First-principles data

Within rev-vdW-DF2, Ru(EtCp)2 adsorbed on Ru(10-15) precovered with 1.2 (EtCp) per nm² (1.69 nm² cell) (remark: an adsorbed state may be short-lived) is found to have a shortest bond from adsorbate Ru to surface Ru of 2.51 Å, a d_min(C–Ru), adsorbate C to surface Ru of 2.15 Å, a r_max(C–C), adsorbate-internal bonds of 1.54 Å and a maximum Ru–C bond distance in the adsorbate of 2.40 Å.